DFT results

compound & symmetry & system & measured & theory & result \\
\hline
CaF2 & Fm-3m & +0.5% biaxial strain in the (111) plane & unstrained CaF2 (Fm-3m): density = 3.19 g/cm³ (298 K, Eu-activated); unstrained CaF2 (fluorite type, Fm-3m): a = 5.463 Å & DFT-LDA & lattice constant a 5.335 Å; density 3.415 g/cm³; mean distance to the nearest neighbour 2.300 Å; shortest distance from Ca to its first shell of neighbours 2.300 Å; longest distance from Ca to its first shell of neighbours 2.314 Å; strain normal to the (111) plane -0.478 % \\
SnSSe & Cc & -0.8% uniaxial strain along [010] & - & r2SCAN meta-GGA & lattice constant a 8.445 Å; lattice constant b 8.463 Å; lattice constant c 6.564 Å; density 4.158 g/cm³; mean distance to the nearest neighbour 2.458 Å; shortest distance from Se to its first shell of neighbours 2.539 Å \\
Ti2HfMoC4 & C2/m & +2.4% uniaxial strain along [010] & - & r2SCAN meta-GGA & lattice constant a 10.28 Å; lattice constant b 3.197 Å; lattice constant c 5.380 Å; density 7.981 g/cm³; mean distance to the nearest neighbour 2.174 Å; shortest distance from Hf to its first shell of neighbours 2.239 Å \\
InGa$_3$Se$_4$ & P3m1 & - & - & r²SCAN+D3(BJ) & lattice constant a 3.816 Å; lattice constant c 16.29 Å; density 5.171 g/cm³; mean distance to the nearest neighbour 2.495 Å \\
SrTiPt$_2$Ga$_2$ & Imm2 & at 1 GPa & - & DFT (PBE) & lattice constant a 3.796 Å; lattice constant b 8.548 Å; lattice constant c 7.334 Å; density 9.282 g/cm³; mean distance to the nearest neighbour 2.679 Å; shortest distance from Sr to its first shell of neighbours 3.130 Å \\
lanthanum scandium oxide (LaScO$_3$) & I4/mcm & - & LaScO3 (perovskite, Pnma): density = 5.786 g/cm³ (from unit-cell volume) & DFT (PBEsol) & lattice constant a 5.655 Å; lattice constant c 8.108 Å; density 5.941 g/cm³; mean distance to the nearest neighbour 2.138 Å; shortest distance from Sc to another atom 2.027 Å \\
In$_6$As$_5$Sb & P3m1 & -3% biaxial strain in the (11-20) plane & - & DFT (PBEsol) & lattice constant a 4.287 Å; lattice constant c 20.73 Å; density 5.809 g/cm³; mean distance to the nearest neighbour 2.607 Å; shortest distance from Sb to its first shell of neighbours 2.720 Å; longest distance from Sb to its first shell of neighbours 2.766 Å \\
cobalt distannide (CoSn$_2$) & I4/mcm & +1.5% biaxial strain in the (001) plane & unstrained CoSn2 (tetragonal, I4/mcm): a = 6.361, c = 5.45 Å & DFT (PBEsol) & lattice constant a 6.372 Å; lattice constant c 5.352 Å; density 9.057 g/cm³; mean distance to the nearest neighbour 2.710 Å; shortest distance from Co to its first shell of neighbours 2.676 Å; longest distance from Co to its first shell of neighbours 2.727 Å \\
GaAl$_2$F$_9$ & P4/mmm & -0.5% uniaxial strain along [110] & - & DFT (PBEsol) & lattice constant a 3.706 Å; lattice constant c 11.07 Å; density 3.220 g/cm³; mean distance to the nearest neighbour 1.832 Å; shortest distance from Ga to its first shell of neighbours 1.853 Å; longest distance from Ga to its first shell of neighbours 1.925 Å \\
HgZnSe$_2$ & P3m1 & - & - & DFT (PBEsol) & lattice constant a 4.145 Å; lattice constant c 6.877 Å; density 6.880 g/cm³; mean distance to the nearest neighbour 2.503 Å \\
ScInCd$_2$Al$_2$O$_8$ & Pm & at 3 GPa & - & DFT (PBE) & lattice constant a 5.752 Å; lattice constant b 3.309 Å; lattice constant c 9.164 Å; density 5.524 g/cm³; mean distance to the nearest neighbour 1.989 Å \\
GeSiO4 & P21212 & - & - & DFT (PBEsol) & lattice constant a 4.198 Å; lattice constant b 4.645 Å; lattice constant c 5.205 Å; density 5.389 g/cm³; mean distance to the nearest neighbour 1.807 Å; shortest distance from O to its first shell of neighbours 1.780 Å \\
Cs$_2$Zn$_3$N$_2$S & P6/mmm & - & - & DFT (PBE) & lattice constant a 6.290 Å; lattice constant c 7.159 Å; density 3.534 g/cm³; mean distance to the nearest neighbour 2.484 Å \\
Mg$_3$Al$_2$N$_4$ & C2/c & +2.4% uniaxial strain along [100] & unstrained Mg3Al2N4 (hexagonal): density = 3.05 g/cm³ & r2SCAN meta-GGA & lattice constant a 10.10 Å; lattice constant b 7.162 Å; lattice constant c 5.431 Å; density 3.092 g/cm³; mean distance to the nearest neighbour 1.968 Å; shortest distance from Mg to its first shell of neighbours 2.120 Å \\
Pb$_3$Ti$_2$SnO$_9$ & P4mm & - & - & DFT (PBEsol) & lattice constant a 3.943 Å; lattice constant c 12.43 Å; density 8.422 g/cm³; mean distance to the nearest neighbour 2.049 Å; shortest distance from Pb to its first shell of neighbours 2.519 Å; longest distance from Pb to its first shell of neighbours 3.105 Å \\
SnGeSb$_4$Te$_8$ & Cm & -2.4% biaxial strain in the (001) plane & - & DFT (PBEsol) & lattice constant a 13.27 Å; lattice constant b 5.887 Å; lattice constant c 12.25 Å; density 6.452 g/cm³; mean distance to the nearest neighbour 2.868 Å; shortest distance from Sn to its first shell of neighbours 2.876 Å \\